[r2SCAN] Mg2ZnSeTe2 in I-4m2: cell volume per atom = 29.5 Å^3/atom
[PBEsol+DMFT] Ti2Co in I4/mmm: highest long-lived on-site d-electron moment in the paramagnetic (PM) phase = 0.345 μB, largest unscreened (instantaneous) d-shell local moment = 1.652 μB, quasiparticle mass renormalization = 1.442
[r2SCAN] Na₂KP in Pmmn, +1.5% (001) biaxial strain, out-of-plane dimension fixed (remark: without LO-TO splitting): top zone-centre optical mode = 229 cm^-1
[HSE06] K₂RbBr₃ in P3̄m1, in the unit cell of RbK₂I₃: calculated E_gap = 4.98 eV
[LDA] SbAlSe₃ in R3m: cell volume per atom = 22.9 Å^3/atom
[PBEsol] AlIn₃NP₃ in Cm, shear strain of +1.8% between the [001] and [010] directions: energy relative to the unstrained structure = 0.819 meV/atom, shear stress = 0.699 GPa
[PET-OMat-S (machine-learned potential)] Al₄N₃P in Cm, shear strain of +0.75% between the [010] and [100] directions (remark: without LO-TO splitting): top zone-centre optical mode = 629 cm^-1
[PBEsol] PtRu₂Nb in P4/mmm: density of states within about 0.2 eV of the Fermi energy = 0.792 states/eV per atom, Fermi-surface average of vF = 4.581 10⁵ m/s, Voigt–Reuss–Hill shear modulus = 173.3 GPa, aggregate Young's modulus Y (VRH) = 435.9 GPa, second-order elastic constant C11 = 474.4 GPa, second-order elastic constant C12 = 199.3 GPa